Simulation summary

HSE06-D3(BJ)//r2SCAN+rVV10 with a ωB97M-V cluster correction gives the etch step (*O)2SiF2 + CF3(g) → (*O)SiF2(CF3) + *O• (CF3• breaking the Si-O back bond, from the Si side) on amorphous SiO2 with 4.1 F per nm² (at a site with one Si that starts bonded to F at 1.56, F at 1.58, O at 1.60 and O at 1.61 Å, whose 1.61 Å bond breaks, 1.45 nm² cell) (remark: r2SCAN+rVV10 missed its lab check on barriers; a lower path may exist; one patch of a glass that a learned potential made; one site of one small amorphous model; semilocal DFT tends to lower or remove radicals' barriers; the surface is metastable, as it has a lower form) an activation energy E$_a$ with respect to the adsorbed reactant state of 2.77 eV, a TS energy relative to isolated reactants of 2.65 eV, an activation energy of the reverse reaction of 0.15 eV and an effective barrier (largest energy rise from an earlier to a later state along the pathway) of 2.77 eV.

rev-vdW-DF2//r2SCAN+rVV10 gives the reaction Si4H10(g) → Si2H5* + Si2H5* (dissociative adsorption) at two bonded surface atoms (bare Si and bare Si) on otherwise H-covered Si(110) (1.25 nm² cell) (remark: r2SCAN+rVV10 missed its lab check on barriers; a lower path may exist; crowded by its periodic images) an energy barrier measured from the adsorbed state of 0.55 eV, an E$_{TS}$ relative to separated reactants of -0.17 eV, a reverse reaction barrier of 2.24 eV and an overall reaction barrier, maximum energy rise from any state to a subsequent state of 0.55 eV.